Calculated properties

PBEsol gives the orthorhombic TaMo (010) surface (space group Cmmm) (7.0 Å film) (remark: doubtful: it includes the strain energy of another functional's geometry) a surface energy of 2.93 J/m2.

EAM (force field) gives the dhcp palladium (101̄0) surface (4.7 Å film) a surface energy of 1.24 J/m2. When Pd (fcc, Fm-3m) is measured, the mean surface energy is 2.1 J/m².

LDA gives the (110) surface of Nb2Cr2CN (space group P4mm) (4.3 Å film) (remark: doubtful) a surface energy of 2.42 J/m2.

r2SCAN gives the (001) surface of alpha-PbO2-type SnO2 (space group Pbcn) (10.5 Å film) a surface energy of 1.74 J/m2.

r2SCAN gives the orthorhombic ZrPtSi₂ (100) surface (space group Pmn2₁) (8.1 Å film) a surface energy of 1.21 J/m2.

MACE-MPA-0 (machine-learned potential) predicts that the (010) surface of HfWO4 (space group Pmmm) (3.4 Å film) has a surface energy of 1.38 J/m2.

PET-OMat-S+D3(BJ) (machine-learned potential) predicts that the B1 potassium hydride (001) surface (5.6 Å film) has a surface energy of 0.22 J/m2.

r2SCAN predicts that the trigonal CaZn₂Sb₂ (101̄1) surface (space group P3̄m1) (10.4 Å film) (remark: doubtful: it includes the strain energy of another functional's geometry) has a surface energy of 0.36 J/m2.

PBEsol gives the alpha-zirconium (0001) surface (10.2 Å film) a surface energy of 1.79 J/m2. Experiment gives Zr (α (hcp), P63/mmc) a mean surface energy of 1.9 J/m².

LDA gives the rocksalt cadmium sulfide (110) surface (space group Fm3̄m) (17.2 Å film) (remark: doubtful: it includes the strain energy of another functional's geometry) a surface energy of 0.84 J/m2.

PBEsol gives the trigonal TaNbCN (112̄0) surface (space group P3m1) (4.5 Å film) a surface energy of 3.26 J/m2.

PBE gives the (10-10) surface of HfN (space group P63/mmc) (10.8 Å film) (remark: doubtful: it includes the strain energy of another functional's geometry) a surface energy of 2.08 J/m2.

PET-OMAD-S (machine-learned potential) predicts that the tetragonal Ga₂AlPAs₂ (100) surface (space group I4̄m2) (7.9 Å film) has a surface energy of 0.75 J/m2.

CHGNet 0.3.0 (machine-learned potential) gives the monoclinic gallium(III) sulfide (010) surface (9.6 Å film) a surface energy of 0.21 J/m2.

optB86b-vdW gives the orthorhombic Ge₂N₂O (110) surface (space group Cmc2₁) (19.7 Å film) (remark: doubtful: it includes the strain energy of another functional's geometry) a surface energy of 1.51 J/m2.

PBEsol predicts that the (0001) surface of MnFe2Ni9 (space group P-3m1) (6.1 Å film) has a surface energy of 2.46 J/m2.